Simulation summary

Task: estimate the HSE06 hybrid DFT result for SrPtO$_{3}$ (strontium platinum oxide) in #63.
Answer: ΔH$_{f}$ -1.5 eV per atom